Task: estimate the HSE result for Si on Zr's site next to Si on Zr's site in monoclinic ZrO2 (P21/c) (charge +1, spin 1/2, about C1 symmetry, nucleus: Zr with 7 O at 2.04 to 2.37 Å, 2.16 Å from the atom with the most spin).
Answer: quadrupole coupling eQVzz/h of ⁹¹Zr 30.6 MHz, field-gradient asymmetry η 0.77, net spin on the atom (in its Voronoi cell) -0.005 electrons, net s spin on the atom (in its PAW sphere) -0.001 electrons and net d spin on the atom (in its PAW sphere) -0.004 electrons